{"compound": "Sc2HfIr2", "space_group": "P-3m1", "system": "neutral hafnium antisite on the iridium site, 45-atom cell, from the pure elements", "method": "r2SCAN meta-GGA", "ΔEf [eV]": 4.93}
{"compound": "YWO4", "space_group": "Cmmm", "system": "neutral oxygen vacancy (3-fold site), 24-atom cell, from the pure elements", "method": "r2SCAN meta-GGA", "ΔEf [eV]": 6.07}